Simulation summary

At the DFT (LDA) level, alpha-tin (at 6 GPa) shows a density of states within about 0.2 eV of the Fermi level of 0.026 states/eV per atom.
According to optB88-vdW, SnTiAs2S2 (Imm2) has a density of states within about 0.2 eV of the Fermi level of 0.542 states/eV per atom.